| Formula | Space group | System | Method | Remark | Effective mass of electrons [m_0] |
|---|---|---|---|---|---|
| bismuth selenobromide | P3m1 | freestanding sheet, 4 layers | HSE06+D3 | - | 0.26 |
| Al5GaSi6P6 | Cm | - | LDA | doubtful | 0.33 |
| Bi1 K1 Mg2 Rb1 Sb1 | Imm2 | - | WC | - | 0.09 |
| 4H-AgI | P63mc | sheet, 1 layer | HSE06+D3 | - | 0.36 |
| Hf2 S4 Se2 Zr1 | Cm | freestanding sheet, 2 layers | r²SCAN+D3(BJ) | doubtful | 0.45 |
| Sb2S3 | P-1 | sheet, 1 layer | LDA | - | 0.58 |
| Cl6 Hg1 K2 Mn1 | P$\bar{1}$ | - | HISS | not the ground state | 0.58 |
| As3 Cs1 Mg1 Zn3 | Pmm2 | - | r2SCAN | - | 0.22 |